Simulation summary

At the EAM (force field) level, tetragonal TaNiAl2 in I-4m2, no. 119 (-1.5% strain applied along the [001] axis) (remark: doubtful: it relaxed to a cell whose proportions differ from the given one's by over 8%) shows a volume of 15.2 Å³/atom.

At the DFT-HSE06 level, a 2D sheet of ZrSnS4 shows an ionization potential of 7.16 eV.